With r2SCAN, we obtain for Cu2HgSnSe3S (space group Cm) an energy of mixing from Cu2HgSnSe4 and Cu2HgSnS4 in the I-42m structure of 1.968 meV/atom.
Calculations on Cu2HgSnSe2S2 (space group Fmm2) with B3PW91 (remark: doubtful: it includes the strain energy of another functional's geometry) yield an energy of mixing from Cu2HgSnSe4 and Cu2HgSnS4 in the I-42m structure of 6.389 meV/atom.